Computed values

- TiRh2Sn (space group I4/mmm), neutral Sn vacancy, 32-atom cell, from the pure elements: r2SCAN formation enthalpy 2.37 eV
- monoclinic Al2In6N5P3 (space group Cm, monoclinic), neutral phosphorus vacancy defect (VP) (site 2 of 3), 32-atom cell, from the pure elements: PBEsol formation enthalpy 1.07 eV
- hexagonal GeNbPd (space group P-62m, hexagonal), neutral niobium vacancy defect (VNb), 27-atom cell, from the pure elements: PBEsol formation enthalpy 1.27 eV
- hexagonal Hf3N4Sr (space group P6_3/mmc, hexagonal), neutral nitrogen self-interstitial (N_i), 48-atom cell, from the pure elements: HSE06 (remark: doubtful: it includes the strain energy of another functional's geometry) formation enthalpy 2.17 eV
- orthorhombic CuHf4Pd (space group Cmmm, orthorhombic), neutral palladium on the copper site (PdCu), 36-atom cell, from the pure elements: optPBE-vdW (remark: doubtful: it includes the strain energy of another functional's geometry) formation enthalpy -0.99 eV
- Rh2NiInB (space group P4/mmm), neutral In vacancy, 30-atom cell, from the pure elements: TM (remark: doubtful: it includes the strain energy of another functional's geometry) formation enthalpy 4.50 eV
- cubic InNiSn (space group F-43m, cubic), neutral tin on the indium site (SnIn), 24-atom cell, from the pure elements: PBEsol formation enthalpy -0.07 eV
- WIr2Rh (space group Amm2), neutral Ir vacancy (site 3 of 3), 32-atom cell, from the pure elements: HSE06 (remark: doubtful: it includes the strain energy of another functional's geometry) formation enthalpy 3.04 eV
- tetragonal Ag2GaSe4Sn (space group I-4, tetragonal), neutral gallium on the tin site (GaSn), 40-atom cell, from the pure elements: HSE06 (remark: doubtful: it includes the strain energy of another functional's geometry) formation enthalpy -1.45 eV
- hexagonal In3Pd2Sc3 (space group P-62m, hexagonal), neutral palladium vacancy defect (VPd), 24-atom cell, from the pure elements: PBEsol formation enthalpy 2.09 eV
- Sr2B2S5 (space group P1), neutral S interstitial, 36-atom cell, from the pure elements: MACE-MPA-0 (machine-learned potential) formation enthalpy 0.19 eV
- cubic Ba6HfO8 (space group Fm-3m, cubic), neutral oxygen self-interstitial (O_i), 30-atom cell, from the pure elements: WC (remark: doubtful: it includes the strain energy of another functional's geometry) formation enthalpy -0.56 eV
- tetragonal BaGeSiZn2 (space group I4mm, tetragonal), neutral silicon on the zinc site (SiZn), 25-atom cell, from the pure elements: MACE-MPA-0 (machine-learned potential) formation enthalpy 0.73 eV
- hexagonal CuGe2La2Pd (space group P-6m2, hexagonal), neutral germanium vacancy defect (VGe) (next to 3 Pd), 24-atom cell, from the pure elements: r2SCAN+SOC (remark: doubtful: the cell's symmetry or starting geometry may have kept it from a lower structure) formation enthalpy 2.52 eV
- Ca2Mg2CuP3 (space group P63/mmc), neutral Ca-on-Mg antisite, 48-atom cell, from the pure elements: PBEsol formation enthalpy 0.17 eV
- tetragonal NaPoSe2 (space group I4_1/amd, tetragonal), neutral sodium vacancy defect (VNa), 32-atom cell, from the pure elements: r2SCAN (remark: doubtful) formation enthalpy 2.54 eV
- orthorhombic Ca3CrN3 (space group Cmcm, orthorhombic), neutral chromium vacancy defect (VCr), 28-atom cell, from the pure elements: r2SCAN formation enthalpy 4.31 eV
- orthorhombic CdHgSTe (space group I2_12_12_1, orthorhombic), neutral mercury on the sulfur site (HgS), 32-atom cell, from the pure elements: PBEsol formation enthalpy 1.89 eV
- orthorhombic Ge2SiTi5 (space group Fmmm, orthorhombic), neutral titanium vacancy defect (VTi) (14-fold site), 32-atom cell, from the pure elements: r2SCAN formation enthalpy 2.36 eV
- Ag2CdSnS4 (space group Pm), neutral Ag interstitial, 32-atom cell, from the pure elements: PBEsol formation enthalpy 0.63 eV
- MnMoP2 (space group P63/mmc), neutral Mn-on-P antisite, 32-atom cell, from the pure elements: PBEsol formation enthalpy 2.55 eV
- triclinic Au7Ga4Y3 (space group P-1, triclinic), neutral yttrium vacancy defect (VY) (site 2 of 2), 28-atom cell, from the pure elements: HSE06 (remark: doubtful: it includes the strain energy of another functional's geometry) formation enthalpy 3.59 eV
- ScSeCl, neutral Cl-on-Se antisite in a sheet, 36-atom cell, from the pure elements: LDA (remark: doubtful: it includes the strain energy of another functional's geometry) formation enthalpy -0.59 eV
- RbAuS2O8 (space group P-1), neutral H interstitial, 36-atom cell, from the pure elements: PBEsol formation enthalpy -0.28 eV
- hexagonal AuCu3 (space group P6_3/mmc, hexagonal), neutral copper on the gold site (CuAu), 24-atom cell, Au-rich: HSE06 (remark: doubtful: it includes the strain energy of another functional's geometry) formation enthalpy 0.33 eV
- Ga8TeSe6S (space group P3m1), neutral Se vacancy (site 3 of 6), 48-atom cell, from the pure elements: r2SCAN+D3(BJ)-ATM (remark: doubtful: it includes the strain energy of another functional's geometry) formation enthalpy 3.31 eV
- tetragonal Bi2Pd9Pt (space group P4/mmm, tetragonal), neutral bismuth self-interstitial (Bi_i), 24-atom cell, from the pure elements: r2SCAN (remark: doubtful: the cell, or its vacuum, may be too small for this result) formation enthalpy 3.15 eV
- tetragonal AgIn2Sc3 (space group P4/mmm, tetragonal), neutral scandium vacancy defect (VSc) (12-fold site), 24-atom cell, from the pure elements: r2SCAN formation enthalpy 1.45 eV
- hexagonal LaSc6Y (space group P-6m2, hexagonal), neutral scandium vacancy defect (VSc) (site 2 of 2), 24-atom cell, from the pure elements: MACE-MPA-0 (machine-learned potential) formation enthalpy 1.44 eV
- KCu3Se2 (space group C2/m), neutral Se vacancy (4-fold site), 36-atom cell, from the pure elements: r2SCAN formation enthalpy 2.09 eV
- rhombohedral GeNSc2 (space group R-3m, rhombohedral), neutral germanium vacancy defect (VGe), 28-atom cell, from the pure elements: LDA (remark: doubtful: it includes the strain energy of another functional's geometry) formation enthalpy 2.17 eV
- trigonal BeMgTe3Zn (space group P3m1, trigonal), neutral beryllium on the zinc site (BeZn), 24-atom cell, from the pure elements: r2SCAN formation enthalpy 0.32 eV